Simulation summary

w-aluminum nitride, point defect As(N), charge +2, spin 1, about Cs symmetry, nucleus: Al with 4 N at 1.85 to 2.15 Å, 1 As at 2.49 Å and 3 Al at 2.62 Å, 2.49 Å from the atom with the most spin | r2SCAN on HSE06 geometries (remark: the isotropic part lacks core polarization) | ²⁷Al Fermi contact coupling A_iso -17.8 MHz | b(²⁷Al) = (A_∥ − A_iso)/2 1.94 MHz
α-alumina, point defect As(Al), charge +1, spin 1/2, about C3 symmetry, nucleus: Al with 6 O at 1.82 to 1.99 Å, 2.86 Å from the atom with the most spin, mean of 3 alike | r2SCAN on HSE06 geometries (remark: this charge is never the stable one; the isotropic part lacks core polarization) | ²⁷Al Fermi contact coupling A_iso -4.86 MHz | b(²⁷Al) = (A_∥ − A_iso)/2 0.41 MHz